According to hybrid DFT (HSE06), a substitutional chlorine impurity at the bromine site in a sheet of Sr2SeBr2 (1 out of 14) has an a-axis lattice constant of 4.503 Å, a vertical height h between the lowest and highest atoms of 6.765 Å, an average bond length at the dopant site (3 nearest neighbors) of 2.896 Å and a relative variation of the area per atom of -0.246 %.

According to DFT (r2SCAN), BaPdCu5P2 (P4/mmm) has an a-axis lattice constant of 4.157 Å and a length of lattice vector c of 8.624 Å.

According to DFT (r2SCAN), Ga5AlP4As2 (Cm) has an a-axis lattice constant of 6.766 Å, a cell parameter along the b axis of 11.72 Å and a length of lattice vector c of 6.768 Å.

According to DFT (r2SCAN), a substitutional arsenic impurity at the selenium site (site 1 of 3) in Ag3BiSe4 (Pmn2_1) (1 out of 16) has an a-axis lattice constant of 8.486 Å, a cell parameter along the b axis of 7.444 Å, a length of lattice vector c of 7.130 Å, an average bond length at the dopant site (4 nearest neighbors) of 2.584 Å and an atomic volume change ΔΩ/Ω0 of -0.603 %.

According to DFT (r2SCAN), a substitutional aluminum impurity at the germanium site (next to 2 Ge, 5 Hf and 4 Mo) in Hf5Mo5Ge6 (P321) (1 out of 12) has an a-axis lattice constant of 7.733 Å, a length of lattice vector c of 5.289 Å, an average bond length at the dopant site (11 nearest neighbors) of 2.807 Å and an atomic volume change ΔΩ/Ω0 of 0.209 %.

According to DFT (r2SCAN), Br substituting for S in Cu3VS3Se (R3m) (1 in 12) has an a-axis lattice constant of 7.771 Å, a length of lattice vector c of 9.316 Å, an average bond length at the dopant site (4 nearest neighbors) of 2.621 Å and an atomic volume change ΔΩ/Ω0 of 2.234 %.

According to DFT (r2SCAN), Y2IrNiAl (Imm2) has an a-axis lattice constant of 4.147 Å, a cell parameter along the b axis of 8.464 Å and a length of lattice vector c of 5.540 Å.

According to DFT (r2SCAN), a substitutional niobium impurity at the molybdenum site in ordered TaW0.5Mo0.5 (F-43m) (1 out of 8) has an a-axis lattice constant of 6.450 Å, an average bond length at the dopant site (8 nearest neighbors) of 2.821 Å and an atomic volume change ΔΩ/Ω0 of 0.543 %.

According to DFT (r2SCAN), a substitutional mercury impurity at the gallium site in ScCu9Ga2 (C2/m) (1 out of 6) has an a-axis lattice constant of 8.429 Å, a cell parameter along the b axis of 4.872 Å, a length of lattice vector c of 8.342 Å, an average bond length at the dopant site (16 nearest neighbors) of 2.934 Å and an atomic volume change ΔΩ/Ω0 of 1.014 %.

According to DFT (r2SCAN), CaZrV2O8 (I-4m2) has an a-axis lattice constant of 7.011 Å and a length of lattice vector c of 6.143 Å.

According to DFT (r2SCAN), Ni2InBi (P-6m2) has an a-axis lattice constant of 5.359 Å and a length of lattice vector c of 8.665 Å.

According to DFT (r2SCAN), FePd2Ni7 (P2/m) has an a-axis lattice constant of 6.217 Å, a cell parameter along the b axis of 2.588 Å and a length of lattice vector c of 7.496 Å.

At the r²SCAN+D3(BJ) level, a substitutional iodine impurity at the tellurium site in Sn3S3Se2Te (P1) (1 out of 4) shows an a-axis lattice constant of 3.789 Å, a cell parameter along the b axis of 6.259 Å, a length of lattice vector c of 10.05 Å, an average bond length at the dopant site (3 nearest neighbors) of 3.063 Å and an atomic volume change ΔΩ/Ω0 of 0.972 %.

At the DFT (r2SCAN) level, Cd substituting for Al (site 4 of 4) in Al7N2As5 (Cm) (1 in 14) shows an a-axis lattice constant of 6.441 Å, a cell parameter along the b axis of 26.78 Å, a length of lattice vector c of 3.672 Å, an average bond length at the dopant site (4 nearest neighbors) of 2.572 Å and an atomic volume change ΔΩ/Ω0 of 0.770 %.

According to DFT (r2SCAN), ZrIn2Ga (P4/mmm) has an a-axis lattice constant of 4.190 Å and a length of lattice vector c of 4.713 Å.

At the DFT (r2SCAN) level, a substitutional silicon impurity at the carbon site in Ti3ZnCN (P-3m1) (1 out of 8) shows an a-axis lattice constant of 3.080 Å, a length of lattice vector c of 18.24 Å, an average bond length at the dopant site (6 nearest neighbors) of 2.318 Å and an atomic volume change ΔΩ/Ω0 of 2.256 %.